According to PBE0-D3(BJ)//ωB97X-D3(BJ), the gas-phase reaction SiH(CH3)3 + HCl → SiCl(CH3)3 + H2 (remark: the same calculation in ωB97M-V missed its lab check on activation energies) has an enthalpy of the singlet transition state relative to the separated reactants at 298 K of 111.5 kJ mol⁻¹.
At the PW6B95-D3(BJ)//ωB97X-D3(BJ) level, the gas-phase addition WOF4 + HI → W(OH)F4I (remark: not checked against measurements) shows an enthalpy of the singlet transition state relative to the separated reactants at 298 K of 90.3 kJ mol⁻¹.